Calculations on the (100) TiCo$_{4}$Ga$_{3}$ surface (space group I4/mmm) with r²SCAN (remark: on (100), O next to Ti, H to Co and Ti) yield a kinetic barrier to dissociation of surface-bound H$_{2}$O with the r2SCAN meta-GGA of 0.41 eV, a r2SCAN energy of H$_{2}$O fragments coadsorbed on neighboring sites of -1.86 eV and a H$_{2}$O dissociation TS energy (r2SCAN) of -0.458 eV.

Calculations on CuAuInAlSe$_{4}$ (space group I-4) with HSE06+D3 yield a net magnetic moment μ of 0.0 μ_B/atom.

Calculations on the (120) surface of Ti3P-type La3Ge (space group P42/n) with r²SCAN yield an E$_{vac}$ − E$_{F}$ of 2.9 eV.

With HSE, we obtain for Cs$_{2}$Mg$_{2}$Te$_{3}$ (space group C2/m) a theoretical smallest valence-to-conduction band separation at the same k-point of 2.59 eV.

Calculations on the (110) Hf$_{2}$ReCu surface (space group Fm-3m) with r²SCAN yield a specific surface energy of 2.2 J/m².

Calculations on the (10-10) Ti$_{3}$Ni$_{4}$Ga$_{2}$ surface (space group P-3m1) (without spin polarization) with r²SCAN yield an E$_{vac}$ − E$_{F}$ of 4.1 eV.

With r²SCAN, we obtain for the (10-11) YWN$_{2}$ surface (space group P6$_{3}$/mmc) an E$_{vac}$ − E$_{F}$ of 3.3 eV.

With r2SCAN+D4, we obtain for Er₂AsBr₂ (space group P3̄m1) a bulk elastic modulus of 29 GPa.

Calculations on RaTm2O4 (space group Cmcm) with r²SCAN yield an E$_{form}$ of -3.5 eV/atom.

Calculations on Zn$_{12}$W$_{11}$SeO$_{48}$ (space group C2) with r2SCANh yield a theoretical bandgap energy of 3.9 eV.

Calculations on Ga2SeS5 (space group P1) with r2SCAN+rVV10, without spin-orbit coupling, at 300 K yield an electron DOS mass of 1.01 m_e and a hole DOS mass of 2.38 m_e.

With HSE, we obtain for PrLuO$_{3}$ perovskite (remark: 4f levels left out) a theoretical bandgap energy of 6.2 eV.

Calculations on dolomite-type SrSn(BO$_{3}$)$_{2}$ with G₀W₀@r2SCAN (with r2SCAN's spin-orbit coupling added) yield a theoretical direct QP gap (G₀W₀+SOC) of 7.45 eV and a theoretical direct QP gap minus fundamental QP gap (G_0W_0, SOC included) of 0.52 eV.

Calculations on TmAgS$_{2}$ (space group I4$_{1}$md) with r²SCAN yield a r2SCAN high-frequency relative permittivity of 6.85.

With HSE, we obtain for Sr$_{4}$Sb$_{2}$Te (space group I-42d) an E$_{form}$ of -1.4 eV/atom.

Calculations on Sc$_{5}$GeS$_{4}$ (space group I4/m) with r²SCAN yield a modulus of elasticity in shear of 63 GPa and a Young's modulus (Y) of 156 GPa.

With r2SCANh, we obtain for Ag$_{8}$Ga$_{7}$BO$_{16}$ (space group C2/m) an E$_{form}$ of -1.3 eV/atom.

With r²SCAN, we obtain for the (010) PdV$_{2}$O$_{6}$ surface (space group P-1) a specific surface energy of 0.5 J/m².

With r²SCAN, we obtain for chalcopyrite AIS a bulk elastic modulus of 59 GPa. Experimentally, it has a bulk modulus of 54.1 GPa (chalcopyrite).

Calculations on the (0001) niobium germanium carbide MAX phase surface with r²SCAN yield a specific surface energy of 2.5 J/m².

With r2SCAN+rVV10, we obtain for Ta$_{3}$O$_{6}$N (space group Cm) a bulk elastic modulus of 213 GPa.

Calculations on Tl3PbBi (space group C2/m) with r2SCAN+rVV10 yield an E$_{form}$ of 0.0 eV/atom.

With HSE, we obtain for CaSnSiO$_{5}$ (space group C2/c) a theoretical bandgap energy of 5.4 eV.

Calculations on hcp copper (space group P6$_{3}$/mmc) (without spin polarization) with r2SCAN+rVV10 yield a mass density of 9.34 g/cm³, a crystal binding energy relative to isolated atoms of 4.12 eV/atom and a density of states at the Fermi energy of 0.311 per eV per atom. Measurements on Cu (fcc, Fm-3m) find a density of 8.89 g/cm³ (293 K) and a cohesive energy of 336 kJ/mol, or 3.48 eV per atom.

Calculations on CaV$_{5}$O$_{7}$ (space group P2$_{1}$) with r2SCAN+U yield a largest local moment of 2.10 Bohr magnetons, a saturation magnetization of 0.00 T and an energy of the lowest non-ferromagnetic order relative to the ferromagnetic state of -162 meV per magnetic atom.

With r²SCAN, we obtain for the (110) Ta$_{4}$VSi$_{3}$ surface (space group I4/mcm) a specific surface energy of 2.6 J/m².

Calculations on LaCr$_{4}$N$_{4}$ (space group I4/m) with r2SCAN+rVV10 yield an E$_{form}$ of -0.9 eV/atom.

Calculations on the (121) surface of Hf5MoSi4 (space group P4/m) with r²SCAN (remark: on (121), next to Hf) yield a kinetic barrier to dissociation of surface-bound H$_{2}$O with the r2SCAN meta-GGA of 0.27 eV, a r2SCAN energy of H$_{2}$O fragments coadsorbed on neighboring sites of -3.13 eV and a H$_{2}$O dissociation TS energy (r2SCAN) of -1.116 eV.

Calculations on Ag$_{4}$Ir$_{3}$Nb(SO$_{4}$)$_{8}$ (space group C2/m) with r2SCANh yield a volume of 13 Å^3/atom.

With HSE, we obtain for SnSi$_{2}$O$_{6}$ (space group C2/c) a theoretical bandgap energy of 5.3 eV.

With r2SCAN+rVV10, we obtain for the (10-10) CaIn$_{2}$P$_{2}$ surface (space group P6$_{3}$/mmc) an E$_{vac}$ − E$_{F}$ of 3.5 eV.

Calculations on the (110) Cu$_{12}$As$_{4}$S$_{13}$ surface (space group I-43m) with r²SCAN yield an E$_{ad}$ (intact NH$_{3}$, r2SCAN) of -0.94 eV.